Within r2SCAN+rVV10, an adsorbed ruthenium cluster of 5 atoms on clean NiAl(110) (lowest flat-lying form) is found to have a minimum Ru–Ru distance within the cluster of 2.33 Å, a minimum distance to surface Ni atoms of 2.41 Å, a sum of the Bader charges of the cluster atoms of -2.99 e, a m_s of the cluster (Hirshfeld, net) of 4.6 μB and an adhesion energy relative to the free cluster frozen in its supported geometry (positive = bound) of 13.46 eV.

a 6-atom Ru cluster on bare GaN(10-10) (lowest flat-lying form) was studied in r2SCAN+rVV10 (remark: the flat form isn't level), where its minimum Ru–Ru distance within the cluster equals 2.21 Å, its minimum distance to surface N atoms equals 1.96 Å, its sum of the Bader charges of the cluster atoms equals 0.58 e, its m_s of the cluster (Hirshfeld, net) equals 1.8 μB and its adhesion energy relative to the free cluster frozen in its supported geometry (positive = bound) equals 11.70 eV.

an adsorbed ruthenium cluster of 4 atoms on clean AlN(10-10) (lowest flat-lying form) was studied in r2SCAN+rVV10, where its minimum Ru–Ru distance within the cluster equals 2.26 Å, its minimum distance to surface N atoms equals 1.99 Å, its sum of the Bader charges of the cluster atoms equals -0.38 e, its m_s of the cluster (Hirshfeld, net) equals 0.1 μB and its adhesion energy relative to the free cluster frozen in its supported geometry (positive = bound) equals 7.17 eV.

Ru_4 on monolayer h-BN (lowest flat-lying form) was studied in r2SCAN+rVV10, where its minimum Ru–Ru distance within the cluster equals 2.24 Å, its minimum distance to surface B atoms equals 2.14 Å, its sum of the Bader charges of the cluster atoms equals 0.28 e, its m_s of the cluster (Hirshfeld, net) equals 1.9 μB and its adhesion energy relative to the free cluster frozen in its supported geometry (positive = bound) equals 1.19 eV.

Within r2SCAN+rVV10, a cluster of 6 Ru atoms on bare CoSi2(111) ending in Si-Co-Si (lowest flat-lying form) (remark: the flat form isn't level) is found to have a minimum Ru–Ru distance within the cluster of 2.47 Å, a minimum distance to surface Si atoms of 2.31 Å, a sum of the Bader charges of the cluster atoms of -3.08 e, a m_s of the cluster (Hirshfeld, net) of 3.9 μB and an adhesion energy relative to the free cluster frozen in its supported geometry (positive = bound) of 25.62 eV.

Ru_6 on NH-terminated TiN(111), NH filling every site of the next N layer (lowest heaped or upright form) was studied in r2SCAN+rVV10 (remark: an idealized termination), where its minimum Ru–Ru distance within the cluster equals 2.28 Å, its minimum distance to surface N atoms equals 1.99 Å, its sum of the Bader charges of the cluster atoms equals 0.48 e, its m_s of the cluster (Hirshfeld, net) equals 6.2 μB and its adhesion energy relative to the free cluster frozen in its supported geometry (positive = bound) equals 5.42 eV.

an adsorbed ruthenium cluster of 3 atoms on clean ZrN(100) (lowest heaped or upright form) was studied in r2SCAN+rVV10 (remark: the program warned about an electronic state), where its minimum Ru–Ru distance within the cluster equals 2.35 Å, its minimum distance to surface N atoms equals 2.01 Å, its sum of the Bader charges of the cluster atoms equals -1.42 e, its m_s of the cluster (Hirshfeld, net) equals 3.0 μB and its adhesion energy relative to the free cluster frozen in its supported geometry (positive = bound) equals 7.96 eV.

the Ru_2 cluster on α-cristobalite SiO2(101) (4.9 Si-H/nm²) (lowest form found, including any reaction with the surface) was studied in r2SCAN+rVV10 (remark: it reacts with the surface, and a lower structure may well be missing), where its minimum Ru–Ru distance within the cluster equals 2.24 Å, its minimum distance to surface H atoms equals 1.57 Å, its sum of the Bader charges of the cluster atoms equals -0.18 e, its m_s of the cluster (Hirshfeld, net) equals 1.9 μB and its adhesion energy relative to the free cluster frozen in its supported geometry (positive = bound) equals 3.94 eV.

Within r2SCAN+rVV10, Ru_2 cluster supported on a MoSe2 monolayer (lowest heaped or upright form) is found to have a minimum Ru–Ru distance within the cluster of 2.28 Å, a minimum distance to surface Se atoms of 2.40 Å, a sum of the Bader charges of the cluster atoms of 0.26 e, a m_s of the cluster (Hirshfeld, net) of 4.9 μB and an adhesion energy relative to the free cluster frozen in its supported geometry (positive = bound) of 2.16 eV.

Within r2SCAN+rVV10, a 3-atom Ru cluster on Ru(0001), with a full layer of H in fcc hollows (lowest form found, including any reaction with the surface) (remark: it reacts with the surface, and a lower structure may well be missing) is found to have a minimum Ru–Ru distance within the cluster of 2.49 Å, a minimum distance to surface H atoms of 1.76 Å, a sum of the Bader charges of the cluster atoms of 0.96 e, a m_s of the cluster (Hirshfeld, net) of 0.6 μB and an adhesion energy relative to the free cluster frozen in its supported geometry (positive = bound) of 8.98 eV.

Within r2SCAN+rVV10, cluster of 4 Ru atoms on Cu(111) (lowest heaped or upright form) (remark: its magnetic state differs between methods) is found to have a minimum Ru–Ru distance within the cluster of 2.51 Å, a minimum distance to surface Cu atoms of 2.44 Å, a sum of the Bader charges of the cluster atoms of 0.17 e, a m_s of the cluster (Hirshfeld, net) of 9.7 μB and an adhesion energy relative to the free cluster frozen in its supported geometry (positive = bound) of 7.15 eV.

a 5-atom Ru cluster on θ-TaN(0001), with a full layer of NH in the places of the next N (lowest heaped or upright form) was studied in DFT-PBEsol (remark: an idealized termination), where its minimum Ru–Ru distance within the cluster equals 2.17 Å, its minimum distance to surface N atoms equals 2.04 Å, its sum of the Bader charges of the cluster atoms equals 0.81 e, its m_s of the cluster (Hirshfeld, net) equals 1.8 μB and its adhesion energy relative to the free cluster frozen in its supported geometry (positive = bound) equals 6.62 eV.

an adsorbed ruthenium cluster of 5 atoms on clean α-Al2O3(0001) (lowest flat-lying form) was studied in r2SCAN+rVV10 (remark: the flat form isn't level), where its minimum Ru–Ru distance within the cluster equals 2.30 Å, its minimum distance to surface O atoms equals 2.03 Å, its sum of the Bader charges of the cluster atoms equals -0.21 e, its m_s of the cluster (Hirshfeld, net) equals 4.0 μB and its adhesion energy relative to the free cluster frozen in its supported geometry (positive = bound) equals 7.00 eV.

Within DFT-PBEsol, a supported cluster of 5 ruthenium atoms on bare β-Mo2N(001) (lowest heaped or upright form) is found to have a minimum Ru–Ru distance within the cluster of 2.39 Å, a minimum distance to surface N atoms of 2.02 Å, a sum of the Bader charges of the cluster atoms of -0.87 e, a m_s of the cluster (Hirshfeld, net) of 0.0 μB and an adhesion energy relative to the free cluster frozen in its supported geometry (positive = bound) of 14.44 eV.

cluster of 5 Ru atoms on Ag(111) (lowest flat-lying form) was studied in r2SCAN+rVV10 (remark: the program warned about an electronic state), where its minimum Ru–Ru distance within the cluster equals 2.34 Å, its minimum distance to surface Ag atoms equals 2.68 Å, its sum of the Bader charges of the cluster atoms equals 0.15 e, its m_s of the cluster (Hirshfeld, net) equals 1.1 μB and its adhesion energy relative to the free cluster frozen in its supported geometry (positive = bound) equals 8.24 eV.

a 5-atom Ru cluster on bare α-MoO3(010) (lowest flat-lying form) was studied in r2SCAN+rVV10 (remark: may include a change of the surface itself), where its minimum Ru–Ru distance within the cluster equals 2.46 Å, its minimum distance to surface O atoms equals 1.93 Å, its sum of the Bader charges of the cluster atoms equals 3.30 e, its m_s of the cluster (Hirshfeld, net) equals 4.5 μB and its adhesion energy relative to the free cluster frozen in its supported geometry (positive = bound) equals 10.61 eV.

Within r2SCAN+rVV10, a 2-atom Ru cluster on Si0.5Ge0.5(100)-(2×1), with one H on each dimer atom (lowest form found, including any reaction with the surface) (remark: an atom lies within the surface; it reacts with the surface, and a lower structure may well be missing) is found to have a minimum Ru–Ru distance within the cluster of 3.00 Å, a minimum distance to surface Si atoms of 2.22 Å, a sum of the Bader charges of the cluster atoms of -1.70 e, a m_s of the cluster (Hirshfeld, net) of 0.0 μB and an adhesion energy relative to the free cluster frozen in its supported geometry (positive = bound) of 7.76 eV.

Within r2SCAN+rVV10, a 5-atom ruthenium cluster supported on monolayer PtSe2 in the 1T phase (lowest flat-lying form) (remark: the flat form isn't level) is found to have a minimum Ru–Ru distance within the cluster of 2.29 Å, a minimum distance to surface Se atoms of 2.32 Å, a sum of the Bader charges of the cluster atoms of 0.79 e, a m_s of the cluster (Hirshfeld, net) of 0.3 μB and an adhesion energy relative to the free cluster frozen in its supported geometry (positive = bound) of 6.13 eV.

Within RPBE, cluster of 6 Ru atoms on Co(0001) (lowest heaped or upright form) is found to have a minimum Ru–Ru distance within the cluster of 2.43 Å, a minimum distance to surface Co atoms of 2.42 Å, a sum of the Bader charges of the cluster atoms of -0.30 e, a m_s of the cluster (Hirshfeld, net) of 1.5 μB and an adhesion energy relative to the free cluster frozen in its supported geometry (positive = bound) of 11.02 eV.

Within r2SCAN+rVV10, cluster of 6 Ru atoms on Ir(111) (lowest heaped or upright form) (remark: its magnetic state differs between methods) is found to have a minimum Ru–Ru distance within the cluster of 2.44 Å, a minimum distance to surface Ir atoms of 2.49 Å, a sum of the Bader charges of the cluster atoms of 0.94 e, a m_s of the cluster (Hirshfeld, net) of 8.4 μB and an adhesion energy relative to the free cluster frozen in its supported geometry (positive = bound) of 15.53 eV.